Calculated properties

Formula; Symmetry; Case; Theory; Remark; Result
(0001) Ir2In3 surface; P-3m1; 11.0 Å film; DFT-r2SCAN; -; γ_surf 1.12 J/m^2
Ni2CuAgSn2; Amm2; -; SG4; -; D(E) averaged from about 0.4 eV below to about 0.4 eV above EF 0.515 states/eV per atom
WVS4; Pmma; atomically thin sheet, 2 layers; rev-vdW-DF2; -; cleavage energy Ecl 0.43 J/m^2
SrRhO6At; P312; neutral hydrogen interstitial defect (H_i), 27-atom cell; AM05+SOC; -; "total spin magnetic moment of the cell 0.996 μ_B; max. atomic spin moment ms 0.279 μ_B; maximum absolute site-resolved orbital moment m_orb 0.004 μ_B"
(110) Ba2CaFeO6 surface; Fm-3m; 8.7 Å film; HSE12s; -; max. atomic spin moment ms 3.123 μ_B
Ba6Mn6Zn6Se17S; Cm; -; TASK; not the ground state; max. atomic spin moment ms 4.597 μ_B
VSbRh6; P4/mmm; -; OFR2; -; D(E) averaged from about 0.4 eV below to about 0.4 eV above EF 0.719 states/eV per atom
rock-salt InN; Fm-3m; indium-site mercury (Hg_In), 1 in 16; DFT-r2SCAN; -; "lattice constant a 4.676 Å; average distance from the impurity site to the 6 nearest atoms 2.432 Å; ΔV/V (per-atom volumes) 0.878 %"
(101) TaRu2 surface; I4_1/amd; 7.6 Å film; DFT-HSE06; doubtful: it includes the strain energy of another functional's geometry; γ_surf 3.15 J/m^2
AsP; R-3m; sheet, 2 layers; PBEsol+D3; -; E_vac − E_VBM 5.51 eV
Pd2P; P31m; palladium-site zinc (Zn_Pd) (11-fold site), 1 in 18; DFT-PBEsol; -; substitution energy 0.87 eV
HfTa4C5; I4/m; (001) surface, 4.5 Å film; DFT-r2SCAN; -; γ_surf 1.90 J/m^2